{"compound": "CsBr3", "space_group": "Pnma", "system": "(010) surface, 16.4 Å film", "method": "HISS+SOC", "ionization potential [eV]": 7.1}
{"compound": "LiZnCl₃", "system": "neutral missing Cl atom (4-fold site) in a sheet, 40 atoms per supercell", "method": "DFT (PBEsol)", "remark": "doubtful", "ionization potential [eV]": 4.8}
{"compound": "InAl₂P₃", "space_group": "Cc", "system": "(010) facet, 5.9 Å thick film", "method": "HSE06 hybrid DFT", "ionization potential [eV]": 5.9}
{"compound": "Pb₅Se₄Te", "space_group": "Immm", "system": "(001) facet, 10.9 Å thick film", "method": "r2SCAN meta-GGA", "ionization potential [eV]": 4.6}